Calculated properties

* Ta₅₄O (P4̄m2), spin polarisation off: DFT (r2SCAN) atomic volume 17.9 Å³/atom
* Zn5Se4S (R3m): the study of doping limits (r²SCAN, against HSE06's band edges) E_CBM − E_pin for n-type doping -0.10 eV, p-type doping limit above the VBM -0.50 eV
* Ni₃PdSn₄ (P2₁/m): DFT (r2SCAN) heat of formation -0.27 eV/atom
* Ni4Ru3 (I4/mmm): DFT (r2SCAN) theoretical density 10.72 g/cc, E_compound − E_competing phases 144 meV per atom, cohesive energy 5.21 eV/atom, density of states at the Fermi energy 1.15 per eV per atom
* Tl (P63/mmc), (11-20) surface: r²SCAN+rVV10 work function Φ 3.73 eV [experimental value: Tl (hcp, P63/mmc): work function 3.7 eV]
* Ca₂GaSi (Amm2): DFT (r2SCAN) heat of formation -0.60 eV/atom
* Pb4P3 (R-3m): r²SCAN+rVV10 shear modulus of elasticity 27 GPa, Young modulus 67 GPa
* (3 0 1) ZrPt₈ surface (I4/mmm): DFT (r2SCAN) work function Φ 5.24 eV